SOGGA11 run on Ti₂NbMo₅ in P4₂/mmc finished: mean density of states in a window of roughly ±0.4 eV centred on EF = 0.970 states/eV per atom